Calculated properties

CaMg5Ga2 (Immm)
functional: r2SCAN
highest phonon energy: 38 meV

AlAs (aluminum arsenide), free holes
functional: PBEsol on HSE06 bands + spin-orbit coupling
highest phonon energy: 49 meV